With ωB97X-D3(BJ), we obtain for the gas-phase ligand exchange GeH3CH3 + Al(CH3)3 → GeH2(CH3)2 + AlH(CH3)2 a R_Ge–H (reacting bond in reactant 1) of 1.54 Å, a Ge–H Mayer bond order in the first reactant (reacting bond) of 0.96, a Hirshfeld charge of Ge in the first reactant of 0.28 e, a length of the reacting Al–C bond in the second reactant of 1.96 Å, an Al-C Mayer BO (reacting bond, reactant 2) of 1.05 and a q(Al) (Hirshfeld, second reactant) of 0.59 e.
With ωB97X-D3(BJ), we obtain for the transition state of the gas-phase silylation GeH4 + SiHCl3 → GeH3SiCl3 + H2 (singlet path) a breaking Ge–H bond length of 1.86 Å, a Mayer bond order for the Ge-H bond being cleaved of 0.25, a breaking H–Si bond length of 1.63 Å, a Mayer bond order for the H-Si bond being cleaved of 0.54, a forming Ge–Si bond length of 2.65 Å and a Mayer bond order of the incipient Ge···Si bond of 0.56.
Calculations on the gas-phase protolysis GeH4 + CH3SH → GeH3SCH3 + H2 with ωB97X-D3(BJ) yield a R_Ge–H (reacting bond in reactant 1) of 1.53 Å, a Ge–H Mayer bond order in the first reactant (reacting bond) of 0.96, a Hirshfeld charge of Ge in the first reactant of 0.24 e, a length of the reacting H–S bond in the second reactant of 1.34 Å and a H-S Mayer BO (reacting bond, reactant 2) of 0.98.